Computed values

Task: estimate the PBEsol result for rock salt AlN with Zn on 6.25% of the cation sites and compensating vacancies on 2.08% of the N sites (stress-free, one quasi-random Al45Zn3N47 cell) (remark: not checked against measurements).
Answer: lattice parameter a 4.064 Å

Q: What does LDA give for Al₀.₆₇Sc₀.₃₃N (wurtzite), Ga content 50% of cation sites (stress-free, one quasi-random Ga24Sc16Al8N48 cell)?
A: The lattice parameter a is 3.260 Å and the cell length c is 5.101 Å.

Q: What does PBEsol give for zinc-blende GaN with charge-compensating vacancies on 4.17% of the cation sublattice and 4.17% of the N sublattice (stress-free, Ga46N46 cell)?
A: The lattice parameter a is 4.511 Å.

Q: What does PBEsol give for (Ga, F) co-substituted perovskite BaTiO₃ (1 Ga on Ti sites and 1 F on O sites per 8 formula units) (lowest arrangement found, stress-free, space group Cm, pseudocubic axes a ≤ b ≤ c) (remark: not checked against measurements)?
A: The lattice parameter a is 3.955 Å, the lattice parameter b is 3.955 Å, the unit-cell dimension c is 4.060 Å, the cell volume divided by the number of formula units is 63.52 Å3, the average cation–anion–cation bond angle between linked octahedra is 174.2 degrees and the maximum deviation of the cell angles from 90° is 0.1 degrees.

Task: estimate the LDA result for polar orthorhombic (Pca21) Hf0.5Zr0.5O2 ((101) film at 0% biaxial strain, one quasi-random Hf16Zr16O64 cell) (remark: not checked against measurements).
Answer: lattice parameter a 5.197 Å, lattice constant b 4.997 Å and cell length c 5.013 Å

Q: What does LDA give for polar orthorhombic ZrO₂ containing Si on 3.12% of cation sites and uncompensated V_O on 3.12% of O sites (stress-free, one quasi-random Zr31SiO62 cell) (remark: not checked against measurements)?
A: The lattice parameter a is 5.208 Å, the lattice constant b is 5.001 Å and the cell length c is 4.991 Å.

Q: What does HSE06 give for w-AlN with 25% B on the cation sublattice, ordered as complete columns parallel to c (stress-free, Al36B12N48 cell) (remark: not checked against measurements)?
A: The lattice parameter a is 2.977 Å and the cell length c is 4.746 Å.

Task: estimate the PBEsol result for bcc elemental lithium.
Answer: lattice parameter a 3.4337 Å
Measurements on Li (Im-3m) find a = 3.49 Å (bcc).

Task: estimate the r2SCAN result for wurtzite GaN with 6.25% Mg and 2.08% Mo on the cation sublattice (stress-free, one quasi-random Ga44Mg3MoN48 cell) (remark: not checked against measurements).
Answer: lattice parameter a 3.201 Å and cell length c 5.195 Å

Q: What does r2SCAN give for rock salt GaN with Sc on 16.7% of the cation sites (stress-free, one quasi-random Ga40Sc8N48 cell)?
A: The lattice parameter a is 4.272 Å.

Task: estimate the r²SCAN+rVV10 result for anatase TiO₂ co-doped with 1 In on Ti and 1 F on O sites per 8 formula units (lowest arrangement found, stress-free, space group Cmm2, the ideal anatase cell's axes a ≤ b) (remark: not checked against measurements).
Answer: lattice parameter a 3.782 Å, lattice parameter b 3.797 Å, unit-cell dimension c 9.919 Å and cell volume divided by the number of formula units 35.61 Å3

Q: What does PBEsol give for a (111) superlattice of perovskite SrTiO3 and BaTiO3 (1 and 1 cation planes in turn, stress-free, space group R3m, pseudocubic axes a ≤ b ≤ c) (remark: not checked against measurements)?
A: The lattice parameter a is 3.943 Å, the lattice parameter b is 3.943 Å, the unit-cell dimension c is 3.943 Å, the cell volume divided by the number of formula units is 61.29 Å3, the average cation–anion–cation bond angle between linked octahedra is 173.8 degrees and the maximum deviation of the cell angles from 90° is 0.1 degrees.

Q: What does PBEsol give for rock salt Al0.83Sc0.17N with In on 8.33% of the cation sites (stress-free, one quasi-random Al36Sc8In4N48 cell) (remark: not checked against measurements)?
A: The lattice parameter a is 4.190 Å.

Q: What does PBEsol give for layered hexagonal (held flat) ZnO with uncompensated vacancies on 2.08% of the O sites (stress-free, Zn48O47 cell) (remark: not checked against measurements)?
A: The lattice parameter a is 3.398 Å and the cell length c is 4.491 Å.

Task: estimate the LDA result for wurtzite AlN with Ca on 4.17% of the cation sites and Si on 4.17% of the cation sites (stress-free, one quasi-random Al44Ca2Si2N48 cell) (remark: not checked against measurements).
Answer: lattice parameter a 3.106 Å and cell length c 4.968 Å

Q: What does LDA give for rutile TiO2 with 1 Sn for Ti in 8 formula units ((101) film clamped to the lattice of MoO2, space group P1, the ideal rutile cell's axes) (remark: not checked against measurements; for one orientation of the dopants)?
A: The lattice parameter a is 4.593 Å, the lattice parameter b is 4.814 Å, the unit-cell dimension c is 2.926 Å, the cell volume divided by the number of formula units is 32.32 Å3 and the maximum deviation of the cell angles from 90° is 2.4 degrees.

Q: What does PBEsol give for TiO₂ (anatase, 8 f.u.) with Ti partially replaced by 1 Ga and 1 Ta (lowest arrangement found, stress-free, space group P-42m, the ideal anatase cell's axes a ≤ b) (remark: not checked against measurements)?
A: The lattice parameter a is 3.774 Å, the lattice parameter b is 3.774 Å, the unit-cell dimension c is 9.717 Å and the cell volume divided by the number of formula units is 34.60 Å3.

Q: What does r2SCAN give for tetragonal dihafnium silicide (Hf₂Si) (I4/mcm)?
A: The lattice parameter a is 6.5574 Å and the cell length c is 5.1709 Å.
Experiment gives it a = 6.48, c = 5.21 Å (tetragonal).

Task: estimate the LDA result for zinc blende ZnO doped with 33.3% Mg on the cation sites (stress-free, one quasi-random Zn32Mg16O48 cell) (remark: not checked against measurements).
Answer: lattice parameter a 4.497 Å

Q: What does LDA give for TiO₂:Sc,H (rutile, 1 Sc_Ti + 1 H_i in 8 f.u.) (lowest arrangement found, stress-free, space group P1, the ideal rutile cell's axes a ≤ b) (remark: not checked against measurements)?
A: The lattice parameter a is 4.504 Å, the lattice parameter b is 4.662 Å, the unit-cell dimension c is 2.959 Å, the cell volume divided by the number of formula units is 31.06 Å3 and the maximum deviation of the cell angles from 90° is 1.3 degrees.

Task: estimate the r²SCAN+rVV10 result for polar orthorhombic (Pca21) ZrO2 with Gd on 12.5% of the cation sites, Ti on 6.25% of the cation sites and compensating vacancies on 3.12% of the O sites (stress-free, one quasi-random Zr26Gd4Ti2O62 cell) (remark: not checked against measurements; the polar phase is strongly distorted).
Answer: lattice parameter a 5.239 Å, lattice constant b 5.117 Å and cell length c 5.120 Å

Task: estimate the r2SCAN result for rock-salt ZnO doped with 16.7 at.% Be (cation basis) (stress-free, one quasi-random Zn40Be8O48 cell) (remark: not checked against measurements).
Answer: lattice parameter a 4.254 Å

Q: What does LDA give for TiO₂ in its anatase form ((112) film at +0.5% biaxial strain, space group C2/c, the ideal anatase cell's axes a ≤ b) (remark: not checked against measurements)?
A: The lattice parameter a is 3.744 Å, the lattice parameter b is 3.744 Å, the unit-cell dimension c is 9.489 Å, the cell volume divided by the number of formula units is 33.26 Å3 and the maximum deviation of the cell angles from 90° is 0.5 degrees.

Task: estimate the LDA result for the polar Pca2₁ phase of Hf₀.₅Zr₀.₅O₂ with 18.8 cat.% Al and compensating vacancies on 4.69% of O sites (stress-free, one quasi-random Hf13Zr13Al6O61 cell) (remark: not checked against measurements).
Answer: lattice parameter a 5.128 Å, lattice constant b 4.931 Å and cell length c 5.012 Å

Task: estimate the PBEsol result for layered hexagonal (held flat) ZnO with Mg on 33.3% of the cation sites (clamped to the wurtzite phase's (0001) plane at 0% biaxial strain, one quasi-random Zn32Mg16O48 cell) (remark: not checked against measurements).
Answer: lattice parameter a 3.245 Å and cell length c 4.737 Å

Task: estimate the r2SCAN result for polar orthorhombic ZrO₂ whose cation sites are 6.25% Al and 3.12% Si, with 1.56% of the O sites vacant to compensate (stress-free, one quasi-random Zr29Al2SiO63 cell) (remark: not checked against measurements; the polar phase is strongly distorted).
Answer: lattice parameter a 5.282 Å, lattice constant b 5.024 Å and cell length c 5.070 Å

Q: What does r2SCAN give for the polar Pca2₁ phase of HfO₂ with 3.12 cat.% Sr and compensating vacancies on 1.56% of O sites ((001) film at -2% biaxial strain, one quasi-random Hf31SrO63 cell) (remark: not checked against measurements)?
A: The lattice parameter a is 5.154 Å, the lattice constant b is 4.935 Å and the cell length c is 5.149 Å.

Q: What does r²SCAN+rVV10 give for Y-doped layered hexagonal Al₀.₇₅Sc₀.₂₅N (16.7% of cation sites, layers held flat) (clamped to the wurtzite phase's (0001) plane at +2% biaxial strain, one quasi-random Al28Sc12Y8N48 cell) (remark: not checked against measurements)?
A: The lattice parameter a is 3.419 Å and the cell length c is 4.553 Å.

Q: What does PBEsol give for a periodic stack of TiO₂ and GeO₂ (001) layers sharing one rutile lattice (1 and 1 cation planes in turn, stress-free, space group Cmmm, the ideal rutile cell's axes a ≤ b) (remark: not checked against measurements)?
A: The lattice parameter a is 4.536 Å, the lattice parameter b is 4.536 Å, the unit-cell dimension c is 2.890 Å, the cell volume divided by the number of formula units is 29.73 Å3 and the maximum deviation of the cell angles from 90° is 0.2 degrees.

Task: estimate the r2SCAN result for rock salt GaN with Zn on 25% of the cation sites and Zr on 25% of the cation sites (stress-free, one quasi-random Ga24Zn12Zr12N48 cell) (remark: not checked against measurements).
Answer: lattice parameter a 4.385 Å

Task: estimate the PBEsol result for vacancy-compensated Be-doped wurtzite GaN (Be on 6.25% of cation sites, vacancies on 2.08% of N sites) (stress-free, one quasi-random Ga45Be3N47 cell) (remark: not checked against measurements).
Answer: lattice parameter a 3.167 Å and cell length c 5.172 Å

Task: estimate the r2SCAN result for AlN (wurtzite), B content 16.7% of cation sites ((0001) film at +2% biaxial strain, one quasi-random Al40B8N48 cell) (remark: not checked against measurements).
Answer: lattice parameter a 3.082 Å and cell length c 4.790 Å